## Ta2OsB2 (Pmmn, orthorhombic)
GGA-PBEsol results
energy of formation: -0.6 eV per atom

## BaLa9Al2N8 (P4mm, tetragonal)
r²SCAN results
energy of formation: -1.3 eV per atom

## ScHf2N2 (Immm, orthorhombic)
r²SCAN results
energy of formation: -1.6 eV per atom

## NiAlCrGeO6 (R3, rhombohedral)
r2SCAN+U results
energy of formation: -2.2 eV per atom

## Y2PtTe2 (Pnma)
r2SCAN+rVV10 results
energy of formation: -1.4 eV per atom

## Na2Ti9N12 (C2/m)
r²SCAN results
energy of formation: -1.6 eV per atom

## BaMoO4 (barium molybdate(VI)) (Ia-3d, cubic)
r2SCAN+U+rVV10 results
energy of formation: -2.5 eV per atom
experiment: BaMoO4 (I41/a): formation enthalpy -1548 kJ/mol, or -2.674 eV/atom

## AgI (silver monoiodide) (P4/nmm, tetragonal)
HSE06+D3 results
energy of formation: -0.3 eV per atom
experiment: AgI (hexagonal, P63mc): formation enthalpy -62 kJ/mol (298 K)

## Mo2Pd (P21/m)
GGA-PBEsol results
energy of formation: 0.0 eV per atom

## CaY2Zr2C3 (P63/mmc, hexagonal)
r²SCAN results
energy of formation: -0.6 eV per atom

## TiNbTe4 (Cmcm, orthorhombic)
r2SCAN+D4 results
energy of formation: -0.6 eV per atom

## CaMgAsI (P-3m1)
r2SCAN+rVV10 results
energy of formation: -1.4 eV per atom

## Rb2ZnBeFeTe4 (I222, orthorhombic)
r2SCAN+rVV10 results
energy of formation: -0.7 eV per atom

## B7N5 (C2/m, monoclinic)
r²SCAN results
energy of formation: -0.9 eV per atom

## YI2 (P-3m1, trigonal)
r2SCAN+rVV10 results
energy of formation: -1.4 eV per atom

## La2Pt4Ge3P (Pm)
r²SCAN results
energy of formation: -1.1 eV per atom

## Na2Zn7Sn2As8 (P42/nmc, tetragonal)
r2SCAN+rVV10 results
energy of formation: -0.3 eV per atom

## Fe3Ni3In2N2 (R-3m)
r²SCAN results
energy of formation: -0.1 eV per atom

## double perovskite La2MgZrO6
r²SCAN results
energy of formation: -3.6 eV per atom

## Mn7Ni2Al7 (Pmmm)
r²SCAN results
energy of formation: -0.3 eV per atom

## IrPtSi (F-43m, cubic)
r²SCAN results
energy of formation: -0.7 eV per atom

## NbO(AsO4) (Cc, monoclinic)
r²SCAN results
energy of formation: -2.1 eV per atom

## Ag3Mg8InGa4Se16 (P-4m2, tetragonal)
HSEsol results
energy of formation: -0.9 eV per atom

## Mg2SnSiP4 (I-4)
r2SCAN+rVV10 results
energy of formation: -0.5 eV per atom